First-principles data

fcc aluminum (111) junction containing 14.5 oxygen atoms per square nanometre at the interface, bottom-up stacking order, aligned close-packed rows, the two electrodes twinned with respect to each other
functional: DFT (r2SCAN)
remark: an idealized interface
shortest O-Al distance: 1.80 Å

cubic Al1 Ru1 (Pm-3m, no. 221), V_Ru–O complex, O adjacent to 2 Al and 3 Ru
functional: DFT (r2SCAN)
shortest O-Al distance: 1.78 Å
shortest O-Ru distance: 2.14 Å
distance of O from the nearest ideal Al site (an occupied one): 1.49 Å
distance of O from the nearest vacated Ru site: 2.1 Å

interstitial O at the asymmetric 31° grain boundary (-5 -3 4)/(-3 2 1) in θ-CuAl2, site ranked 3 of 88 from the most stable by a learned potential, 0.91 solute atoms per nm²
functional: DFT (r2SCAN)
shortest O-Al distance: 1.84 Å
Voronoi volume of the O solute: 10.8 Å³

interstitial O at the Σ5 (310)[001] symmetric tilt grain boundary in CsCl-type NiAl, 3.86 solute atoms per nm²
functional: DFT (r2SCAN)
remark: the solute changed the boundary's structure
shortest O-Al distance: 1.79 Å
Bader charge of the O solute: -1.79 e
expansion normal to the boundary, relative to the clean one: 0.22 Å

L12-Al3Sc(111)/O (15 nm⁻²)/L12-Al3Sc(111) stack, bottom-up stacking order, aligned close-packed rows, the two electrodes twinned with respect to each other
functional: DFT (r2SCAN)
remark: an idealized interface; a lower structure may exist
shortest O-Al distance: 1.84 Å
shortest O-Sc distance: 2.04 Å

tetragonal Al1 Ti1 (P4/mmm, no. 123), interstitial O, energetically preferred site, O with 1 Al and 4 Ti neighbors
functional: DFT (r2SCAN)
remark: run without spin, though r2SCAN would give the crystal moments
shortest O-Al distance: 1.82 Å
shortest O-Ti distance: 2.07 Å
distance of O from the nearest ideal Al site: 1.58 Å

tetragonal Al3 Ru2 (I4/mmm, no. 139), interstitial O, energetically preferred site, O with 3 Al and 1 Ru neighbors
functional: DFT (r2SCAN)
shortest O-Al distance: 1.74 Å
shortest O-Ru distance: 2.04 Å
distance of O from the nearest ideal Al site: 1.41 Å

cubic Al1 Mo3 (Pm-3n, no. 223), V_Mo–O complex, O adjacent to 1 Al and 3 Mo
functional: DFT (r2SCAN)
shortest O-Al distance: 1.83 Å
shortest O-Mo distance: 2.07 Å
distance of O from the nearest ideal Mo site (a vacated one): 1.29 Å

AuAl2 (Fm-3m), O trapped at a vacancy of Au, O next to 3 Al
functional: DFT (r2SCAN)
shortest O-Al distance: 1.82 Å
distance of O from the nearest ideal Au site (a vacated one): 1.34 Å

hexagonal Al1 C1 Ti2 (P6_3/mmc, no. 194), O diffusing interstitially, at the highest saddle for diffusion in three dimensions, O next to 1 Al and 3 Ti, host C displaced off the lattice sites
functional: DFT (r2SCAN)
shortest O-Al distance: 1.74 Å
shortest O-Ti distance: 1.95 Å
distance of O from the nearest ideal Al site (an occupied one): 1.43 Å
distance of O from the nearest vacated C site: 2.6 Å

D022 Al3Ti(112) / 7.3 O atoms per nm² / D022 Al3Ti(112) junction, sequence from the lowest layer up, close-packed rows parallel, top and bottom leads aligned
functional: DFT (r2SCAN)
remark: an idealized interface; a lower structure may exist
shortest O-Al distance: 1.79 Å
shortest O-Ti distance: 1.96 Å